With ωB97M-V/C-PCM//B3LYP-D4, we obtain for the aq. reaction producing Si(OH)2(SiH3)(OSiH3) + SiH4 from H2O + Si(OH)(SiH3)2(OSiH3) (undissociated molecules at 1 mol/L in pure water, no explicit solvent) (remark: checked against only a few measurements) a Gibbs free energy change for the reaction at 25 °C of -133.1 kJ/mol.

With TASK on r2SCAN geometries, we obtain for F-43m SiGe with [Bi_Si] = 1.5×10²¹ cm⁻³ (6.25% of Si sites) (ordered alloy, periodic array of neutral dopants, at the undoped r2SCAN lattice, no spin-orbit coupling) (remark: not checked against measurements) a theoretical Eg (undoped host) of 1.105 eV.

With r²SCAN, we obtain for a Ga atom (bonded to 4 O at 1.81 to 1.90 Å) in amorphous In-Ga-Zn oxide (In:Ga:Zn = 4:1:1) (defect-free, quenched sample 3) (remark: such values missed their lab check; a learned potential made the glass) a gallium-71 quadrupolar coupling C_Q of -16.0 MHz and a η (EFG) of 0.45.

With ωB97M-V/SMD//B3LYP-D4 with 12 explicit outer waters plus a DLPNO-CCSD(T) correction found without them, we obtain for the aqueous equilibrium [MoO2Cl2(H2O)2] ⇌ [MoO2Cl2(OH)(H2O)]⁻ + H⁺ (remark: the same calculation in ωB97M-V/SMD missed its lab check; the method's mean absolute error on like measurements is 1.9 log units) a dissociation constant (pKa, 25 °C) of 4.0.